{"formula": "hafnium tin sulfide (HfSn3S8)", "sg": "P-3m1", "case": "sheet, 3-layer", "xc": "r2SCAN+D3(BJ)", "conduction band minimum below the vacuum level [eV]": 5.8}
{"formula": "Sb2SeTe2", "sg": "R3m", "case": "sheet, 1 ML", "xc": "rev-vdW-DF2", "remark": "doubtful", "conduction band minimum below the vacuum level [eV]": 4.4}
{"formula": "baddeleyite-type TiO2", "sg": "P21/c", "case": "(100) surface, 9.4 Å film", "xc": "HSEsol", "conduction band minimum below the vacuum level [eV]": 4.9, "measured": "TiO2 (phase not stated): electron affinity = 4.2 eV (approximate, solar cell photoanode)"}
{"formula": "Hf3S5Se", "sg": "R3", "case": "sheet, 1 ML", "xc": "r2SCAN+D3(BJ)", "conduction band minimum below the vacuum level [eV]": 5.0}
{"formula": "zinc-blende InSb", "sg": "F-43m", "case": "(110) surface, 11.5 Å film", "xc": "HSE06", "conduction band minimum below the vacuum level [eV]": 3.7, "measured": "electron affinity = 4.59 eV (single crystal, (110) face, photoelectric threshold minus gap)"}
{"formula": "polar orthorhombic hafnium oxide", "sg": "Pca2_1", "case": "(100)-oriented surface, t_film = 7.8 Å", "xc": "PBEsol", "conduction band minimum below the vacuum level [eV]": 3.1, "measured": "HfO2 (phase not stated): electron affinity = 2.5 eV"}
{"formula": "GeTiO4", "sg": "Cmmm", "case": "(100)-oriented surface, t_film = 9.7 Å", "xc": "LDA", "conduction band minimum below the vacuum level [eV]": 7.0}
{"formula": "boron nitride", "sg": "P-6m2", "case": "sheet, 2-layer", "xc": "revPBE", "remark": "doubtful", "conduction band minimum below the vacuum level [eV]": 1.2, "measured": "BN (cubic, F-43m): electron affinity = -0.3 eV"}
{"formula": "H2Cd2O2BrCl", "sg": "P3m1", "case": "(11-20)-oriented surface, t_film = 9.2 Å", "xc": "HSE06", "conduction band minimum below the vacuum level [eV]": 3.6}
{"formula": "Na3Bi", "sg": "Fm-3m", "case": "(110) surface, 16.1 Å film", "xc": "r²SCAN", "conduction band minimum below the vacuum level [eV]": 3.2}
{"formula": "rock salt barium telluride", "case": "(110)-oriented surface, t_film = 22.6 Å", "xc": "HSE06@PBE", "conduction band minimum below the vacuum level [eV]": 2.4, "measured": "BaTe (cubic, Fm-3m): electron affinity = 1.43 eV (298 K)"}
{"formula": "calcium hydride chloride", "sg": "P6_3/mmc", "case": "(11-20)-oriented surface, t_film = 7.7 Å", "xc": "HSE06@PBE", "conduction band minimum below the vacuum level [eV]": 1.1}